HSE06 on r²SCAN+rVV10 geometries run on freestanding HfO2 membrane with (011) faces and 6 cation layers, derived from the polar oIII polymorph (Pca2_1), polar axis c, bare (remark: not checked against measurements; includes the effect of the field from its faces' net charge; it may have no barrier to the lower form; only metastable) finished: surface excess energy per unit area relative to the parent crystal, averaged over both sides = 1.795 J m⁻², E − E(bulk monoclinic P21/c) = 766.0 meV per cation
one-shot HSE06 on r²SCAN+rVV10 orbitals and geometries run on unsupported 4-cation-layer ZrO2 (010) slab cleaved from the monoclinic P21/c phase, bare (remark: not checked against measurements; the film left that phase as it relaxed, and what it became depends on the search) finished: surface excess energy per unit area relative to the parent crystal, averaged over both sides = 1.091 J m⁻², E − E(bulk monoclinic P21/c) = 456.2 meV per cation
one-shot HSE06 on r²SCAN+rVV10 orbitals and geometries run on a free-standing (011) film of 8 cation layers cut from polar orthorhombic (Pca21) Hf0.5Zr0.5O2, polar axis c, Hf and Zr in alternate planes, with 1 H2O taken up on each face per 37 Å² cell (remark: not checked against measurements; includes the effect of the field from its faces' net charge; it may have no barrier to the lower form; only metastable) finished: surface excess energy per unit area relative to the parent crystal and gaseous H2O at 0 K, averaged over both sides = 0.865 J m⁻², energy with respect to the bulk monoclinic (P21/c) phase and isolated H2O at 0 K = 319.1 meV per cation